crystal, system, functional, shortest bond from adsorbate H to surface W [Å]
"atomic H adsorbed on W(110), with half a layer of O in threefold hollows (2×1)", coverage 0.88 per nm², vdW-DF2, 1.88